At the DFT (PBE) level, C1 Ge1 Rb4 S2 Si2 (Cm, monoclinic) shows a V/N of 29.0 A^3/atom.
At the GFN1-xTB (tight binding) level, 6H-carborundum (+1.8% shear, axes [11$\bar{2}$0] and [0001]) shows a calculated minimum direct energy gap of 2.953 eV. As measured, unstrained SiC (3C, F-43m) has a smallest direct gap of 6.0 eV (298 K).